Ti5Re2Mo (Pmm2) by PBEsol -> formation energy -0.2 eV per atom
Nb2RhCo (P4/mmm), (110) surface, 4.0 Å thin film by PBEsol -> density of states within about 0.2 eV of the Fermi level 1.514 states/eV per atom
SrCaAg2 (P4/mmm), (110) surface, 5.3 Å thin film by HSE06 -> density of states within about 0.2 eV of the Fermi level 0.706 states/eV per atom
trirutile ZnTa2O6, Na-on-Ta substitution (NaTa), 1/8 substitution by r2SCAN -> net spin moment of the cell 4 μB, largest spin moment on one atom 0.952 μB
ErTiGe (P4/nmm), (001) surface, 7.6 Å film by optPBE-vdW (remark: doubtful) -> surface energy 0.6 J/m²
Hf8C3N2 (C2/m), neutral C vacancy (VC) (site 2 of 2), 26-site supercell, all Δμ = 0 relative to the elemental phases by SCAN+rVV10 (remark: doubtful: it includes the strain energy of another functional's geometry) -> formation energy 3.6 eV
Au2AgZn (R-3m), (11-20) surface, 4.3 Å film by r2SCAN (remark: doubtful) -> density of states within about 0.2 eV of the Fermi level 0.479 states/eV per atom
Ti4Rh3 (R-3), neutral Rh vacancy (VRh), Rh-rich case, periodic cell with 28 atoms by HSE06 (remark: doubtful: it includes the strain energy of another functional's geometry) -> formation energy 2.4 eV